Computed values

- Al2Cu (I4/mcm), freestanding 0.8-nm-thick (100)-oriented thin film, 8 atomic layers, both faces Al-terminated and cut 1.09 Å above the next Al layer, with 3.5 Cl atoms/nm² adsorbed in an ordered layer on the top face: PBEsol on rescaled r2SCAN geometries (remark: this method missed its lab check on elements' work functions) work function (mean of the top and bottom faces) 4.88 eV
- AlPt (P2_13), freestanding 0.73-nm-thick (100)-oriented thin film, 6 atomic layers, both faces Al/Pt-terminated and cut 0.92 Å above the next Al/Pt layer, with 4.2 Cl atoms/nm² adsorbed in an ordered layer on the top face: RPBE on rescaled r2SCAN geometries (remark: this method missed its lab check on elements' work functions) work function (mean of the top and bottom faces) 5.02 eV